DFT results

Task: estimate the r²SCAN+D3(BJ) result for ordered ZnS0.5Se0.5 (space group P-4m2, no. 115) (remark: doubtful: it includes the strain energy of another functional's geometry).
Answer: relative energy E_rel (reference: Cm structure) -4.28 meV atom⁻¹

Q: What does EAM (force field) give for CuZr (space group R-3m) (remark: doubtful: it relaxed to a cell whose proportions differ from the given one's by over 8%)?
A: The relative energy E_rel (reference: Cm structure) is 36.44 meV atom⁻¹.